Relaxed structures from a DFT study of the reaction SiH4(g) + H* → SiH3* + H2(g) (exchange with a surface group; the molecule's Si atom gives one of its own H atoms to the leaving group, and takes the surface's) at a surface N adatom on H-covered InN(0001)-2×2 with N adatoms

They can include metastable forms and reference structures, such as a clean host or a free molecule. Learned potentials proposed many of the starting structures, and made any amorphous part.

A slab (B3F9H15In48N51), relaxed in r2SCAN+rVV10 with the first 45 atoms held:
126
Lattice="12.2549 0 0 -6.1275 10.6131 0 0 0 32.5" pbc="T T F"
F 3.507 1.156 6
F 9.5 2.459 6
F -0.753 3.46 6
F -2.62 4.693 6
F 3.373 5.997 6
F 5.375 6.998 6
F 3.507 8.231 6
F -2.754 9.535 6
F -0.753 10.536 6
B 4.085 0 6.457
B -2.042 3.538 6.457
B 4.085 7.075 6.457
H 10.213 0 6.987
H 1.021 1.769 6.987
H 7.149 1.769 6.987
H 4.085 3.538 6.987
H 1.021 5.307 6.987
H 7.149 5.307 6.987
H -2.043 7.075 6.987
H -5.106 8.844 6.987
H 1.021 8.844 6.987
N 4.085 0 7.997
N 10.213 0 7.997
N 1.021 1.769 7.997
N 7.149 1.769 7.997
N -2.042 3.538 7.997
N 4.085 3.538 7.997
N 1.021 5.307 7.997
N 7.149 5.307 7.997
N -2.043 7.075 7.997
N 4.085 7.075 7.997
N -5.106 8.844 7.997
N 1.021 8.844 7.997
In 2.042 0 8.685
In 8.17 0 8.685
In -1.021 1.769 8.685
In 5.106 1.769 8.685
In 2.042 3.538 8.685
In 8.17 3.538 8.685
In -1.021 5.307 8.685
In 5.106 5.307 8.685
In -4.085 7.075 8.685
In 2.042 7.075 8.685
In -1.021 8.844 8.685
In 5.106 8.844 8.685
N 8.177 0.013 10.836
N 5.11 1.776 10.834
N 11.222 1.76 10.847
N 8.168 3.523 10.847
N 2.05 3.551 10.836
N -1.017 5.314 10.834
N 5.094 5.298 10.847
N -4.078 7.088 10.836
N 2.041 7.06 10.847
N -1.033 8.835 10.847
N 5.11 8.852 10.834
N -4.087 10.598 10.847
In 4.093 0.013 11.547
In 1.021 1.768 11.506
In -2.035 3.551 11.547
In 7.148 5.305 11.505
In 4.093 7.089 11.547
In 1.021 8.843 11.505
In 7.131 1.769 11.573
In 4.093 3.523 11.573
In 1.003 5.306 11.574
In -2.034 7.06 11.573
In 7.131 8.844 11.573
In 4.094 10.598 11.574
N 1.023 1.772 13.63
N 7.15 5.309 13.63
N 1.023 8.847 13.63
N 4.105 0.035 13.718
N 7.112 1.768 13.735
N 4.103 3.506 13.735
N -2.022 3.573 13.718
N 0.984 5.306 13.736
N -2.025 7.043 13.735
N 4.105 7.11 13.718
N 7.112 8.844 13.736
N 4.103 10.581 13.736
In 2.035 0.02 14.354
In -1 1.773 14.354
In 2.032 3.519 14.363
In 8.163 3.558 14.354
In 5.127 5.311 14.354
In 2.035 7.096 14.354
In 8.159 7.057 14.363
In -1 8.848 14.354
In 2.032 10.594 14.363
In 5.105 1.767 14.567
In -1.022 5.305 14.569
In 5.105 8.843 14.568
N 2.017 0.05 16.47
N -0.965 1.772 16.47
N 2.015 3.49 16.479
N 8.144 3.588 16.47
N 5.162 5.31 16.47
N 8.142 7.028 16.479
N 2.017 7.125 16.47
N -0.965 8.847 16.47
N 2.015 10.565 16.478
N 5.107 1.771 16.901
N -1.02 5.309 16.901
N 5.107 8.847 16.901
In 10.131 0.146 17.299
In 1.021 1.768 17.3
In 7.315 1.772 17.299
In 10.131 3.397 17.3
In 4.004 3.684 17.299
In 1.188 5.31 17.299
In 7.148 5.306 17.3
In 4.004 6.935 17.3
In -2.123 7.221 17.299
In -4.939 8.848 17.299
In 1.021 8.844 17.3
In -2.123 10.473 17.301
N 9.194 1.773 18.549
N 3.066 5.312 18.549
N -3.061 8.849 18.549
H 1.017 1.761 19.059
H 7.144 5.299 19.059
H 1.017 8.836 19.058
H 9.195 1.774 19.569
H 3.066 5.313 19.568
H -3.06 8.85 19.568

A slab (B3F9H19In48N51Si), relaxed in r2SCAN+rVV10 with the first 45 atoms held:
131
Lattice="12.2549 0 0 -6.1275 10.6131 0 0 0 32.5" pbc="T T F"
F 3.507 1.156 6
F 9.5 2.459 6
F -0.753 3.46 6
F -2.62 4.693 6
F 3.373 5.997 6
F 5.375 6.998 6
F 3.507 8.231 6
F -2.754 9.535 6
F -0.753 10.536 6
B 4.085 0 6.457
B -2.042 3.538 6.457
B 4.085 7.075 6.457
H 10.213 0 6.987
H 1.021 1.769 6.987
H 7.149 1.769 6.987
H 4.085 3.538 6.987
H 1.021 5.307 6.987
H 7.149 5.307 6.987
H -2.043 7.075 6.987
H -5.106 8.844 6.987
H 1.021 8.844 6.987
N 4.085 0 7.997
N 10.213 0 7.997
N 1.021 1.769 7.997
N 7.149 1.769 7.997
N -2.042 3.538 7.997
N 4.085 3.538 7.997
N 1.021 5.307 7.997
N 7.149 5.307 7.997
N -2.043 7.075 7.997
N 4.085 7.075 7.997
N -5.106 8.844 7.997
N 1.021 8.844 7.997
In 2.042 0 8.685
In 8.17 0 8.685
In -1.021 1.769 8.685
In 5.106 1.769 8.685
In 2.042 3.538 8.685
In 8.17 3.538 8.685
In -1.021 5.307 8.685
In 5.106 5.307 8.685
In -4.085 7.075 8.685
In 2.042 7.075 8.685
In -1.021 8.844 8.685
In 5.106 8.844 8.685
N 8.177 0.013 10.836
N 5.11 1.776 10.834
N 11.222 1.76 10.847
N 8.168 3.522 10.846
N 2.05 3.551 10.836
N -1.017 5.314 10.834
N 5.094 5.298 10.847
N -4.078 7.088 10.836
N 2.041 7.061 10.847
N -1.033 8.836 10.846
N 5.11 8.852 10.834
N -4.086 10.598 10.847
In 4.093 0.014 11.548
In 1.021 1.768 11.505
In -2.035 3.551 11.547
In 7.148 5.305 11.505
In 4.093 7.089 11.547
In 1.02 8.844 11.505
In 7.131 1.769 11.574
In 4.094 3.523 11.574
In 1.004 5.306 11.573
In -2.034 7.061 11.573
In 7.131 8.844 11.573
In 4.093 10.598 11.573
N 1.025 1.772 13.629
N 7.149 5.308 13.63
N 1.022 8.849 13.63
N 4.105 0.035 13.718
N 7.112 1.769 13.736
N 4.103 3.506 13.735
N -2.023 3.573 13.718
N 0.985 5.306 13.736
N -2.025 7.044 13.736
N 4.105 7.11 13.718
N 7.112 8.844 13.735
N 4.103 10.582 13.735
In 2.036 0.02 14.354
In -0.998 1.773 14.352
In 2.032 3.52 14.364
In 8.163 3.557 14.355
In 5.126 5.31 14.354
In 2.035 7.097 14.352
In 8.158 7.056 14.361
In -1.001 8.849 14.355
In 2.032 10.596 14.364
In 5.105 1.768 14.572
In -1.022 5.305 14.567
In 5.105 8.843 14.567
N 2.016 0.048 16.472
N -0.96 1.772 16.467
N 2.014 3.492 16.48
N 8.147 3.588 16.473
N 5.161 5.312 16.472
N 8.14 7.023 16.476
N 2.014 7.13 16.467
N -0.966 8.845 16.473
N 2.018 10.566 16.48
N 5.107 1.771 16.893
N -1.02 5.309 16.9
N 5.107 8.847 16.899
In 10.137 0.147 17.298
In 1.024 1.768 17.3
In 7.319 1.772 17.299
In 10.137 3.397 17.299
In 4.002 3.687 17.298
In 1.186 5.315 17.298
In 7.146 5.304 17.3
In 4.001 6.939 17.299
In -2.127 7.218 17.298
In -4.942 8.843 17.298
In 1.02 8.846 17.3
In -2.125 10.47 17.299
N 9.207 1.773 18.546
N 3.06 5.322 18.546
N -3.069 8.838 18.546
H 1.037 1.76 19.061
H 7.134 5.286 19.061
H 1.012 8.854 19.062
H 9.202 1.773 19.565
H 3.063 5.318 19.565
H -3.066 8.843 19.565
H 4.534 0.497 19.947
H 6.504 1.907 19.934
H 4.298 2.908 19.954
Si 5.116 1.77 20.447
H 5.128 1.766 21.928

A slab (B3F9H19In48N51Si), relaxed in r2SCAN+rVV10 with the first 45 atoms held:
131
Lattice="12.2549 0 0 -6.1275 10.6131 0 0 0 32.5" pbc="T T F"
F 3.507 1.156 6
F 9.5 2.459 6
F -0.753 3.46 6
F -2.62 4.693 6
F 3.373 5.997 6
F 5.375 6.998 6
F 3.507 8.231 6
F -2.754 9.535 6
F -0.753 10.536 6
B 4.085 0 6.457
B -2.042 3.538 6.457
B 4.085 7.075 6.457
H 10.213 0 6.987
H 1.021 1.769 6.987
H 7.149 1.769 6.987
H 4.085 3.538 6.987
H 1.021 5.307 6.987
H 7.149 5.307 6.987
H -2.043 7.075 6.987
H -5.106 8.844 6.987
H 1.021 8.844 6.987
N 4.085 0 7.997
N 10.213 0 7.997
N 1.021 1.769 7.997
N 7.149 1.769 7.997
N -2.042 3.538 7.997
N 4.085 3.538 7.997
N 1.021 5.307 7.997
N 7.149 5.307 7.997
N -2.043 7.075 7.997
N 4.085 7.075 7.997
N -5.106 8.844 7.997
N 1.021 8.844 7.997
In 2.042 0 8.685
In 8.17 0 8.685
In -1.021 1.769 8.685
In 5.106 1.769 8.685
In 2.042 3.538 8.685
In 8.17 3.538 8.685
In -1.021 5.307 8.685
In 5.106 5.307 8.685
In -4.085 7.075 8.685
In 2.042 7.075 8.685
In -1.021 8.844 8.685
In 5.106 8.844 8.685
N 8.177 0.013 10.836
N 5.11 1.777 10.835
N 11.222 1.761 10.847
N 8.168 3.523 10.847
N 2.05 3.551 10.836
N -1.017 5.314 10.835
N 5.095 5.297 10.847
N -4.078 7.087 10.835
N 2.04 7.06 10.847
N -1.034 8.835 10.847
N 5.11 8.852 10.834
N -4.086 10.599 10.846
In 4.093 0.014 11.546
In 1.021 1.768 11.506
In -2.035 3.552 11.548
In 7.148 5.305 11.507
In 4.092 7.089 11.546
In 1.021 8.843 11.505
In 7.131 1.769 11.574
In 4.093 3.523 11.574
In 1.003 5.306 11.575
In -2.034 7.06 11.573
In 7.132 8.844 11.571
In 4.093 10.598 11.572
N 1.023 1.772 13.631
N 7.15 5.309 13.632
N 1.022 8.847 13.629
N 4.105 0.036 13.718
N 7.112 1.769 13.738
N 4.102 3.506 13.737
N -2.024 3.574 13.72
N 0.985 5.306 13.738
N -2.025 7.042 13.735
N 4.104 7.11 13.716
N 7.115 8.844 13.732
N 4.102 10.582 13.733
In 2.035 0.02 14.354
In -1.001 1.773 14.352
In 2.031 3.519 14.366
In 8.162 3.558 14.358
In 5.126 5.312 14.353
In 2.036 7.097 14.354
In 8.159 7.058 14.363
In -1.002 8.848 14.351
In 2.032 10.594 14.362
In 5.105 1.768 14.568
In -1.022 5.305 14.57
In 5.107 8.843 14.563
N 2.017 0.051 16.471
N -0.967 1.771 16.468
N 2.014 3.49 16.483
N 8.144 3.588 16.477
N 5.161 5.311 16.47
N 8.142 7.028 16.479
N 2.016 7.128 16.472
N -0.969 8.848 16.466
N 2.013 10.564 16.479
N 5.108 1.771 16.904
N -1.02 5.308 16.903
N 5.11 8.846 16.873
In 10.132 0.14 17.291
In 1.019 1.767 17.301
In 7.316 1.77 17.301
In 10.133 3.395 17.302
In 4.005 3.685 17.301
In 1.189 5.311 17.302
In 7.146 5.309 17.301
In 4.005 6.941 17.298
In -2.123 7.222 17.299
In -4.941 8.848 17.299
In 1.015 8.844 17.299
In -2.124 10.473 17.301
N -3.06 8.849 18.548
N 9.2 1.764 18.551
N 3.07 5.316 18.551
H 1.008 1.755 19.061
H 7.134 5.312 19.062
H 0.988 8.84 19.058
H 9.202 1.763 19.57
H 3.07 5.319 19.57
H -3.064 8.849 19.567
H 3.828 8.695 19.718
H 6.199 9.086 20.008
Si 4.888 9.03 20.707
H 4.592 10.351 21.306
H 4.929 7.981 21.751

A slab (B3F9H19In48N51Si), relaxed in r2SCAN+rVV10 with the first 45 atoms held:
131
Lattice="12.2549 0 0 -6.1275 10.6131 0 0 0 32.5" pbc="T T F"
F 3.507 1.156 6
F 9.5 2.459 6
F -0.753 3.46 6
F -2.62 4.693 6
F 3.373 5.997 6
F 5.375 6.998 6
F 3.507 8.231 6
F -2.754 9.535 6
F -0.753 10.536 6
B 4.085 0 6.457
B -2.042 3.538 6.457
B 4.085 7.075 6.457
H 10.213 0 6.987
H 1.021 1.769 6.987
H 7.149 1.769 6.987
H 4.085 3.538 6.987
H 1.021 5.307 6.987
H 7.149 5.307 6.987
H -2.043 7.075 6.987
H -5.106 8.844 6.987
H 1.021 8.844 6.987
N 4.085 0 7.997
N 10.213 0 7.997
N 1.021 1.769 7.997
N 7.149 1.769 7.997
N -2.042 3.538 7.997
N 4.085 3.538 7.997
N 1.021 5.307 7.997
N 7.149 5.307 7.997
N -2.043 7.075 7.997
N 4.085 7.075 7.997
N -5.106 8.844 7.997
N 1.021 8.844 7.997
In 2.042 0 8.685
In 8.17 0 8.685
In -1.021 1.769 8.685
In 5.106 1.769 8.685
In 2.042 3.538 8.685
In 8.17 3.538 8.685
In -1.021 5.307 8.685
In 5.106 5.307 8.685
In -4.085 7.075 8.685
In 2.042 7.075 8.685
In -1.021 8.844 8.685
In 5.106 8.844 8.685
N 8.177 0.013 10.836
N 5.11 1.776 10.835
N 11.222 1.76 10.847
N 8.168 3.523 10.847
N 2.05 3.551 10.836
N -1.017 5.314 10.834
N 5.095 5.298 10.847
N -4.077 7.088 10.836
N 2.041 7.06 10.847
N -1.033 8.835 10.847
N 5.11 8.852 10.834
N -4.087 10.598 10.847
In 4.093 0.013 11.547
In 1.021 1.768 11.506
In -2.035 3.552 11.547
In 7.148 5.305 11.506
In 4.093 7.089 11.547
In 1.021 8.843 11.506
In 7.131 1.769 11.573
In 4.094 3.523 11.574
In 1.004 5.306 11.574
In -2.033 7.06 11.573
In 7.131 8.845 11.573
In 4.093 10.598 11.573
N 1.022 1.772 13.63
N 7.15 5.31 13.631
N 1.023 8.847 13.63
N 4.105 0.034 13.717
N 7.113 1.768 13.735
N 4.102 3.507 13.735
N -2.023 3.574 13.718
N 0.985 5.305 13.736
N -2.023 7.044 13.735
N 4.106 7.11 13.719
N 7.112 8.845 13.735
N 4.102 10.58 13.736
In 2.035 0.021 14.354
In -1.002 1.773 14.352
In 2.032 3.518 14.365
In 8.162 3.558 14.355
In 5.128 5.31 14.355
In 2.036 7.095 14.353
In 8.16 7.058 14.361
In -1 8.849 14.354
In 2.031 10.594 14.364
In 5.106 1.767 14.568
In -1.022 5.305 14.569
In 5.105 8.843 14.569
N 2.015 0.052 16.472
N -0.969 1.772 16.467
N 2.014 3.488 16.482
N 8.144 3.59 16.472
N 5.165 5.31 16.473
N 8.144 7.032 16.475
N 2.019 7.122 16.469
N -0.964 8.846 16.471
N 2.014 10.564 16.481
N 5.106 1.772 16.883
N -1.02 5.309 16.902
N 5.108 8.847 16.903
In 10.131 0.147 17.3
In 1.015 1.768 17.301
In 7.314 1.772 17.295
In 10.131 3.398 17.301
In 4.005 3.684 17.297
In 1.189 5.309 17.301
In 7.152 5.311 17.3
In 4.005 6.935 17.301
In -2.123 7.222 17.3
In -4.939 8.848 17.301
In 1.023 8.84 17.299
In -2.123 10.474 17.294
N -3.06 8.85 18.55
N 9.192 1.773 18.551
N 3.068 5.31 18.55
H 0.98 1.757 19.06
H 7.159 5.327 19.059
H 1.026 8.812 19.058
H 9.192 1.775 19.57
H 3.068 5.31 19.57
H -3.059 8.853 19.569
H 5.791 0.598 19.832
H 5.768 3.024 19.849
H 3.678 1.793 19.882
Si 5.089 1.8 20.352
H 5.122 1.785 21.833

A slab (B3F9H17In48N51Si), relaxed in r2SCAN+rVV10 with the first 45 atoms held:
129
Lattice="12.2549 0 0 -6.1275 10.6131 0 0 0 32.5" pbc="T T F"
F 3.507 1.156 6
F 9.5 2.459 6
F -0.753 3.46 6
F -2.62 4.693 6
F 3.373 5.997 6
F 5.375 6.998 6
F 3.507 8.231 6
F -2.754 9.535 6
F -0.753 10.536 6
B 4.085 0 6.457
B -2.042 3.538 6.457
B 4.085 7.075 6.457
H 10.213 0 6.987
H 1.021 1.769 6.987
H 7.149 1.769 6.987
H 4.085 3.538 6.987
H 1.021 5.307 6.987
H 7.149 5.307 6.987
H -2.043 7.075 6.987
H -5.106 8.844 6.987
H 1.021 8.844 6.987
N 4.085 0 7.997
N 10.213 0 7.997
N 1.021 1.769 7.997
N 7.149 1.769 7.997
N -2.042 3.538 7.997
N 4.085 3.538 7.997
N 1.021 5.307 7.997
N 7.149 5.307 7.997
N -2.043 7.075 7.997
N 4.085 7.075 7.997
N -5.106 8.844 7.997
N 1.021 8.844 7.997
In 2.042 0 8.685
In 8.17 0 8.685
In -1.021 1.769 8.685
In 5.106 1.769 8.685
In 2.042 3.538 8.685
In 8.17 3.538 8.685
In -1.021 5.307 8.685
In 5.106 5.307 8.685
In -4.085 7.075 8.685
In 2.042 7.075 8.685
In -1.021 8.844 8.685
In 5.106 8.844 8.685
N 8.167 0.008 10.836
N 5.111 1.781 10.833
N 11.217 1.766 10.84
N 8.161 3.526 10.85
N 2.052 3.555 10.838
N -1.014 5.317 10.833
N 5.091 5.304 10.849
N -4.077 7.077 10.836
N 2.048 7.061 10.849
N -1.026 8.832 10.85
N 5.107 8.847 10.84
N -4.079 10.597 10.84
In 4.101 0.013 11.541
In 1.019 1.765 11.484
In -2.039 3.558 11.541
In 7.137 5.304 11.522
In 1.025 8.833 11.522
In 7.13 1.768 11.576
In 4.099 3.528 11.577
In 1.005 5.314 11.577
In -2.034 7.059 11.576
In 4.091 7.085 11.574
In 7.139 8.841 11.555
In 4.087 10.604 11.555
N 1.015 1.757 13.6
N 4.121 0.033 13.709
N 7.111 1.763 13.738
N 4.11 3.51 13.74
N -2.032 3.586 13.709
N 0.985 5.314 13.74
N 7.124 5.306 13.653
N -2.029 7.04 13.738
N 1.033 8.822 13.653
N 7.137 8.842 13.709
N 4.088 10.602 13.709
N 4.106 7.111 13.763
In 2.049 0.023 14.33
In -1.004 1.787 14.33
In 2.024 3.506 14.324
In 8.158 3.555 14.356
In 5.113 5.301 14.417
In 2.034 7.079 14.417
In 8.156 7.05 14.367
In -1 8.842 14.356
In 2.028 10.588 14.367
In 5.132 8.889 14.504
In 5.105 1.767 14.574
In -1.022 5.304 14.575
N 2.047 0.046 16.44
N -0.983 1.796 16.44
N 1.984 3.437 16.41
N 8.119 3.585 16.471
N 8.127 7.01 16.485
N -0.955 8.824 16.472
N 2.008 10.543 16.484
N 5.101 5.303 16.572
N 2.042 7.07 16.572
N 5.165 8.947 16.793
N 5.104 1.766 16.898
N -1.023 5.303 16.897
In 4.096 7.094 17.161
In 10.131 0.177 17.273
In 1.005 1.741 17.276
In 7.306 1.762 17.303
In 10.117 3.407 17.294
In 3.923 3.625 17.343
In 1.178 5.21 17.343
In 7.136 5.294 17.333
In -2.127 7.208 17.303
In 1.017 8.827 17.332
In -4.912 8.862 17.273
In -2.108 10.465 17.294
N 9.19 1.779 18.539
N -3.054 8.848 18.539
N 2.739 4.744 18.799
H 0.938 1.625 19.022
H 7.172 5.288 19.086
H 0.995 8.858 19.086
H 4.087 7.077 19.187
H 9.199 1.771 19.558
H -3.065 8.852 19.558
Si 3.362 5.825 19.901
H 4.507 5.368 20.732
H 2.392 6.59 20.728
